Computed values

- aluminium nitride (AlN), O_N-O_N pair, charge -1, spin 1/2, about C1 symmetry, nucleus: Al with 1 O at 1.80 Å, 2 N at 1.90 to 1.91 Å and 1 Al at 2.54 Å, 2.9 Å from the atom with the most spin: HSE06 (remark: this charge is never the stable one; the isotropic part lacks core polarization) smallest-magnitude principal value of the ²⁷Al hyperfine tensor 174 MHz, ²⁷Al principal hyperfine constant A_ii (middle in magnitude) 178 MHz, largest-magnitude principal component of A(²⁷Al) 237 MHz
- excess sulfur atom in a-TiSi, in one cell, at the highest saddle of the easiest endless path, with nearby atoms Ti 2.16, Si 2.33, Ti 2.42, Si 2.43, Ti 2.45 Å away: r²SCAN (remark: a learned potential made the glass) ν_imag of S, frozen host, lowest of three modes 37 cm⁻¹, partial-Hessian vibrational frequency (only the S atom displaced, middle of three modes) 275 cm⁻¹, ν_max of the three S modes (host fixed) 419 cm⁻¹
- H-Si(111) surface with each top Si atom singly terminated, etch step (*Si)3SiI + HI(g) → (*Si)2SiI2 + *SiH (HI breaking the Si-Si back bond), supercell cross-section 1.15 nm²: r²SCAN+rVV10 (remark: this method missed its lab check on barriers) barrier height ΔE‡ above the adsorbed pre-reaction complex 2.12 eV, E(TS) − E(separated reactants) 1.92 eV, E_a,rev 1.15 eV, overall E_a (max. rise from any state to a later state) 2.12 eV
- 4H-carborundum, pair made of a vanadium substitutional on Si and a Cl substitutional on C, on the quasi-cubic site of C and the quasi-cubic site of Si, net spin 1 μB at charge +3 and 2 μB at charge +2: HISS (remark: such barriers missed their lab check, and real ones can be far lower) activation barrier for capture of a hole at charge +2, Marcus model 0.00 eV